Calculated properties

CoPd (Cmmm), +1% [001] uniaxial strain
functional: PBEsol
longest distance from Co to its first shell of neighbours: 2.629 Å
mean transverse strain: -0.383 %